Calculated properties

| formula | symmetry | case | method | surface energy [J/m2] |
|---|---|---|---|---|
| AgHg6InSi4O4F24 | C2 | (201) surface | r²SCAN | 0.34 |
| (101) LiZnCo4Mo2N8 surface | P-42m, no. 111 | - | r²SCAN | 1.29 |
| (01-12) Mo2MnIr9 surface | R-3m, no. 166 | - | r2SCAN+rVV10 | 3.26 |
| La4Tc3O12 | R-3 | (11-20) surface | r²SCAN | 1.36 |